First-principles data

Al6 Au1 Cu1 La6 Si4 [#189] by vdW-DF-cx (remark: doubtful: it includes the strain energy of another functional's geometry) → alloy formation enthalpy from the P-62m parent compounds La3CuAl3Si2 and La3AuAl3Si2 -1.291 meV per atom
Ti3TaMo8 [Immm], (001) surface, 14.3 Å film by DFT-PBEsol → E_surf 3.94 J m⁻²